First-principles data

Q: What does harmonic transition-state theory on RPBE//rev-vdW-DF2 give for the elementary step Al(CH₃)₃* + RhCl(PF₃)₂* → Al(CH₃)₃Cl* + Rh(PF₃)₂* on Al/Rh-terminated RhAl(110) (remark: a pose with a barely broken bond is lower; only an estimate, as no saddle converged)?
A: The 300 °C reverse rate constant per site at unit coverages, log10(k/s⁻¹) is 5.2.

Task: estimate the harmonic transition-state theory on r2SCAN+rVV10//rev-vdW-DF2 result for Zn(C₂H₅)₂* + MoF₆* → Zn(C₂H₅)₂F* + MoF₅* on Mo(110) (remark: the same calculation in rev-vdW-DF2 missed its lab check on barriers; a bond is so stretched that an adsorbate may be little more than its pieces; the path may rise further; only an estimate, as no saddle converged; further bonds break past the saddle).
Answer: 300 °C reverse rate constant per site at unit coverages, log10(k/s⁻¹) -2.2

Q: What does harmonic transition-state theory on optB88-vdW//rev-vdW-DF2 give for SiH₃I* → SiH₂I* + H* on the Si-terminated NbSi₂(10-12) surface (remark: the same calculation in rev-vdW-DF2 missed its lab check on barriers; a bond is so stretched that an adsorbate may be little more than its pieces; it probably has a faster way to split; the saddle is mainly another motion than the bond's breaking)?
A: The 300 °C reverse rate constant per site at unit coverages, log10(k/s⁻¹) is 2.4.

Q: What does harmonic transition-state theory on r2SCAN+rVV10//rev-vdW-DF2 give for the reaction RhH(PF3)4* → RhH(PF3)3* + PF3* on Rh(111) (remark: the same calculation in rev-vdW-DF2 missed its lab check on barriers; no saddle was found on the path; the slab's lower magnetic state isn't used)?
A: The 300 °C reverse rate constant per site at unit coverages, log10(k/s⁻¹) is -8.5 and the log₁₀ of the surface reaction probability per collision from the gas phase at 300 °C is 0.0.

Q: What does harmonic transition-state theory on rev-vdW-DF2 give for the surface reaction CHCHC_ads → CHC_ads + CH_ads on tetragonal MoSi₂(112), Si termination (remark: this method missed its lab check on barriers; the surface itself rearranges; a much lower path may exist)?
A: The 300 °C reverse rate constant per site at unit coverages, log10(k/s⁻¹) is -6.7.

Q: What does harmonic transition-state theory on r2SCAN+rVV10//rev-vdW-DF2 give for the reaction Ru(acac)3* + H* → Ru(acac)2* + Hacac* on Ru(0001) (Hacac: acetylacetone (enol), acac: acetylacetonate) (remark: the same calculation in rev-vdW-DF2 missed its lab check on barriers; only an estimate, as no saddle converged)?
A: The 300 °C reverse rate constant per site at unit coverages, log10(k/s⁻¹) is -5.4.

Q: What does harmonic transition-state theory on optB88-vdW//rev-vdW-DF2 give for the elementary step AlF₂I* → AlFI* + F* at the Al/Co-terminated (110) surface of CoAl (remark: the same calculation in rev-vdW-DF2 missed its lab check on barriers; a bond is so stretched that an adsorbate may be little more than its pieces)?
A: The 300 °C reverse rate constant per site at unit coverages, log10(k/s⁻¹) is 4.9.

Q: What does harmonic transition-state theory on r2SCAN+rVV10//rev-vdW-DF2 give for the surface reaction Mo(NH₃)Cl₂(ads) → MoCl₂(ads) + NH₃(ads) on Mo/N-terminated β-Mo₂N(001) (remark: the same calculation in rev-vdW-DF2 missed its lab check on barriers; the program warned about an electronic state)?
A: The 300 °C reverse rate constant per site at unit coverages, log10(k/s⁻¹) is 6.0.

Q: What does harmonic transition-state theory on RPBE//rev-vdW-DF2 give for the reaction BC* → B* + C* on Si-terminated tetragonal WSi2(112) (remark: an adsorbed atom has sunk below the surface; the surface itself rearranges)?
A: The 300 °C reverse rate constant per site at unit coverages, log10(k/s⁻¹) is 5.3.

Task: estimate the harmonic transition-state theory on rev-vdW-DF2 result for AlClI₃* → AlClI₂* + I* on the Al-terminated Al₃Ta(110) surface (remark: this method missed its lab check on barriers).
Answer: 300 °C reverse rate constant per site at unit coverages, log10(k/s⁻¹) 5.8

Task: estimate the harmonic transition-state theory on r2SCAN+rVV10//rev-vdW-DF2 result for O₂* dissociation to 2 O* on acac/Ir(111) at 1.9 acac/nm² (1.61 nm² cell, acac: acetylacetonate) (remark: the same calculation in rev-vdW-DF2 missed its lab check on clean surfaces' barriers; the barrier may be too high, as the path starts above the reactants' lowest state).
Answer: 300 °C reverse rate constant per site at unit coverages, log10(k/s⁻¹) -10.3

Q: What does harmonic transition-state theory on r2SCAN+rVV10//rev-vdW-DF2 give for the elementary step SiF₂I* → SiFI* + F* at the Ni/Si-terminated (111) surface of NiSi (remark: the same calculation in rev-vdW-DF2 missed its lab check on barriers; the surface itself rearranges; an adsorbate has partly split)?
A: The 300 °C reverse rate constant per site at unit coverages, log10(k/s⁻¹) is -1.1.

Task: estimate the harmonic transition-state theory on rev-vdW-DF2 result for the surface reaction SiBrCl_ads → SiBr_ads + Cl_ads on C54-type TiSi₂(131) terminated by both Si and Ti atoms (axis convention a < b < c) (remark: this method missed its lab check on barriers; a lower minimum than the products' lies just after the saddle).
Answer: 300 °C reverse rate constant per site at unit coverages, log10(k/s⁻¹) 13.1

Q: What does harmonic transition-state theory on r2SCAN+rVV10//rev-vdW-DF2 give for the reaction AlH(CH3)2F* + TiF3* → Ti(CH3)F3* + AlH(CH3)F* on Al-terminated γ-TiAl(110) (remark: the same calculation in rev-vdW-DF2 missed its lab check on barriers; the barrier may be too low, as DFT didn't follow the whole path; the slab's lower magnetic state isn't used)?
A: The 300 °C reverse rate constant per site at unit coverages, log10(k/s⁻¹) is 2.0.

Q: What does harmonic transition-state theory on r2SCAN+rVV10//rev-vdW-DF2 give for the dissociation of adsorbed SiH₂Br into adsorbed SiHBr and H on W(110) (remark: the same calculation in rev-vdW-DF2 missed its lab check on barriers)?
A: The 300 °C reverse rate constant per site at unit coverages, log10(k/s⁻¹) is 8.1.

Task: estimate the harmonic transition-state theory on RPBE//rev-vdW-DF2 result for CH₃NH₂* → CH₃NH* + H* on the Al-terminated RuAl(100) surface.
Answer: 300 °C reverse rate constant per site at unit coverages, log10(k/s⁻¹) 1.9 and log₁₀ of the surface reaction probability per collision from the gas phase at 300 °C -6.9